DFT-HSE06 run on InCrTeO₆ in #150, temperature: 300 (remark: without scattering by spins) finished: lattice thermal conductivity along the most conductive direction at 300 K from the Boltzmann transport equation with HSE06 = 13.65 W m-1 K-1, mean phonon thermal conductivity κph at 300 K for isotopically pure material (Boltzmann transport, HSE06) = 13.73 W m-1 K-1, aa component of the lattice thermal conductivity tensor at 300 K (phonon Boltzmann equation, DFT-HSE06) = 13.65 W m-1 K-1, lattice thermal conductivity along the b axis at 300 K from the Boltzmann transport equation with HSE06 = 13.65 W m-1 K-1, HSE06 lattice thermal conductivity κ_lat in the c direction at 300 K from the phonon Boltzmann equation = 13.40 W m-1 K-1
DFT-HSE06 run on BaYCuSe₃ in #63 finished: lattice thermal conductivity along the most conductive direction at 300 K from the Boltzmann transport equation with HSE06 = 2.67 W m-1 K-1, HSE06 isotope effect P = κ_pure/κ_nat − 1 on the lattice thermal conductivity at 300 K = 0.77 %
DFT-HSE06 run on ScGaO₃ in #12, temperature: 300 finished: lattice thermal conductivity along the most conductive direction at 300 K from the Boltzmann transport equation with HSE06 = 32.71 W m-1 K-1, mean phonon thermal conductivity κph at 300 K for isotopically pure material (Boltzmann transport, HSE06) = 22.60 W m-1 K-1, fractional four-phonon scattering rate Γ4/Γ_tot of heat-carrying phonons at 300 K from the HSE06 Boltzmann transport equation (BTE) = 3.5 %, Λ50 at 300 K (phonon BTE, HSE06) = 66.7 nm, aa component of the lattice thermal conductivity tensor at 300 K (phonon Boltzmann equation, DFT-HSE06) = 15.21 W m-1 K-1, lattice thermal conductivity along the b axis at 300 K from the Boltzmann transport equation with HSE06 = 32.71 W m-1 K-1
DFT-HSE06 run on NaGe₂N₃ in #36 finished: lattice thermal conductivity along the most conductive direction at 300 K from the Boltzmann transport equation with HSE06 = 34.15 W m-1 K-1
DFT-HSE06 run on YMoB4 in Pbam finished: lattice thermal conductivity along the most conductive direction at 300 K from the Boltzmann transport equation with HSE06 = 54.51 W m-1 K-1
DFT-HSE06 run on VB2O4 in C2/c, temperature: 300 (remark: without scattering by spins) finished: lattice thermal conductivity along the most conductive direction at 300 K from the Boltzmann transport equation with HSE06 = 49.50 W m-1 K-1, mean phonon thermal conductivity κph at 300 K for isotopically pure material (Boltzmann transport, HSE06) = 41.15 W m-1 K-1, aa component of the lattice thermal conductivity tensor at 300 K (phonon Boltzmann equation, DFT-HSE06) = 36.48 W m-1 K-1, lattice thermal conductivity along the b axis at 300 K from the Boltzmann transport equation with HSE06 = 38.38 W m-1 K-1, HSE06 lattice thermal conductivity κ_lat in the c direction at 300 K from the phonon Boltzmann equation = 49.40 W m-1 K-1
DFT-HSE06 run on Sr₂Pb₃O₈ in #186 finished: lattice thermal conductivity along the most conductive direction at 300 K from the Boltzmann transport equation with HSE06 = 3.20 W m-1 K-1
DFT-HSE06 run on SrGeTeO₆ in #149, temperature: 300 finished: lattice thermal conductivity along the most conductive direction at 300 K from the Boltzmann transport equation with HSE06 = 12.48 W m-1 K-1, mean phonon thermal conductivity κph at 300 K for isotopically pure material (Boltzmann transport, HSE06) = 10.34 W m-1 K-1, fractional four-phonon scattering rate Γ4/Γ_tot of heat-carrying phonons at 300 K from the HSE06 Boltzmann transport equation (BTE) = 4.9 %, Λ50 at 300 K (phonon BTE, HSE06) = 36.7 nm, aa component of the lattice thermal conductivity tensor at 300 K (phonon Boltzmann equation, DFT-HSE06) = 12.48 W m-1 K-1, lattice thermal conductivity along the b axis at 300 K from the Boltzmann transport equation with HSE06 = 12.48 W m-1 K-1
DFT-HSE06 run on Ca₆TeS₅ in #12 finished: lattice thermal conductivity along the most conductive direction at 300 K from the Boltzmann transport equation with HSE06 = 5.08 W m-1 K-1
DFT-HSE06 run on ZnMnSi₂O₆ in #14, temperature: 300 (remark: without scattering by spins) finished: lattice thermal conductivity along the most conductive direction at 300 K from the Boltzmann transport equation with HSE06 = 4.66 W m-1 K-1, mean phonon thermal conductivity κph at 300 K for isotopically pure material (Boltzmann transport, HSE06) = 2.78 W m-1 K-1, aa component of the lattice thermal conductivity tensor at 300 K (phonon Boltzmann equation, DFT-HSE06) = 1.80 W m-1 K-1, lattice thermal conductivity along the b axis at 300 K from the Boltzmann transport equation with HSE06 = 1.84 W m-1 K-1, HSE06 lattice thermal conductivity κ_lat in the c direction at 300 K from the phonon Boltzmann equation = 4.34 W m-1 K-1
DFT-HSE06 run on Mg₂Si₅N₈ in #9 finished: lattice thermal conductivity along the most conductive direction at 300 K from the Boltzmann transport equation with HSE06 = 13.82 W m-1 K-1
DFT-HSE06 run on chalcopyrite BeSnAs₂ in #122 finished: lattice thermal conductivity along the most conductive direction at 300 K from the Boltzmann transport equation with HSE06 = 28.23 W m-1 K-1